When zinc-blende gallium phosphide [No. 216] (-3% (001) biaxial strain, out-of-plane dimension fixed) is calculated with r2SCAN+D4, the total energy per atom referenced to zero strain is 24.40 meV/atom and the mean in-plane stress (negative in compression) is -7.054 GPa.
We ran rigid-ion Morse (force field) on orthorhombic barium titanate (+1.2% (001) biaxial strain) (remark: doubtful) and found that its total energy per atom referenced to zero strain is 3.915 meV/atom and its mean in-plane stress (negative in compression) is 3.990 GPa.
When silica [No. 70] (-0.5% [100] uniaxial strain) is calculated with non-SCC DFTB (tight binding), the total energy per atom referenced to zero strain is 0.123 meV/atom and the longitudinal stress in uniaxial tension (+) or compression (−) is -0.601 GPa.
We ran PBEsol on KLaTi2O6 [No. 38] (+2% (001) biaxial strain) and found that its total energy per atom referenced to zero strain is 10.32 meV/atom and its mean in-plane stress (negative in compression) is 7.043 GPa.
When Pt2CuAl [No. 123] (-1.5% [110] uniaxial strain) is calculated with MACE-MPA-0 (machine-learned potential), the total energy per atom referenced to zero strain is 2.512 meV/atom and the longitudinal stress in uniaxial tension (+) or compression (−) is -3.939 GPa.
When VGeSi [No. 22] (+1.6% (010) biaxial strain) is calculated with PET-OMat-S (machine-learned potential), the total energy per atom referenced to zero strain is 8.242 meV/atom and the mean in-plane stress (negative in compression) is 5.817 GPa.
When MnFe2Pd4Pt5 [No. 25] (+1% [010] uniaxial strain) is calculated with CHGNet 0.3.0 (machine-learned potential), the total energy per atom referenced to zero strain is 0.228 meV/atom and the longitudinal stress in uniaxial tension (+) or compression (−) is 0.406 GPa.
We ran rigid-ion Morse (force field) on BaCaTi2O6 [P4mm] (+3% biaxial strain in the (001) plane) (remark: doubtful) and found that its total energy per atom referenced to zero strain is 15.83 meV/atom and its mean in-plane stress (negative in compression) is 6.661 GPa.
When 4H-germanium (+2.25% (10-10) biaxial strain) is calculated with optB88-vdW, the total energy per atom referenced to zero strain is 9.774 meV/atom and the mean in-plane stress (negative in compression) is 2.744 GPa.
When zinc-blende GaN [F-43m] (+2% biaxial strain in the (110) plane) is calculated with PET-OMAD-S (machine-learned potential), the total energy per atom referenced to zero strain is 10.51 meV/atom and the mean in-plane stress (negative in compression) is 7.250 GPa.
When IrAl [No. 156] (-2% (0001) biaxial strain) is calculated with MACE-MPA-0 (machine-learned potential), the total energy per atom referenced to zero strain is 12.72 meV/atom and the mean in-plane stress (negative in compression) is -7.369 GPa.
We ran PET-MAD-S 1.6 (machine-learned potential) on TiVN2 [No. 25] (-1% (010) biaxial strain) and found that its total energy per atom referenced to zero strain is 4.103 meV/atom and its mean in-plane stress (negative in compression) is -7.165 GPa.
We ran r2SCAN+rVV10 on Sn4PtSe10 [No. 164] (uniaxially strained by +3% along [11-20], zero transverse strain) and found that its total energy per atom referenced to zero strain is 7.926 meV/atom and its longitudinal stress in uniaxial tension (+) or compression (−) is 3.261 GPa.
We ran PET-OMAD-S+D3(BJ) (machine-learned potential) on ordered WSe1.75Te0.25 [No. 156] (+1% (0001) biaxial strain) and found that its total energy per atom referenced to zero strain is 2.779 meV/atom and its mean in-plane stress (negative in compression) is 2.303 GPa.
We ran PBEsol on Rb2Se3 [No. 36] (-2.25% [010] uniaxial strain) and found that its total energy per atom referenced to zero strain is 1.171 meV/atom and its longitudinal stress in uniaxial tension (+) or compression (−) is -0.504 GPa.
When Zr4InAlN2 [No. 187] (-1% (0001) biaxial strain) is calculated with PET-OMAD-S (machine-learned potential), the total energy per atom referenced to zero strain is 2.726 meV/atom and the mean in-plane stress (negative in compression) is -2.680 GPa.